Computed values

Sb3Ga4P6As (R3m) | MACE-MPA-0 (machine-learned potential) | formation energy from the elements: -0.10 eV/atom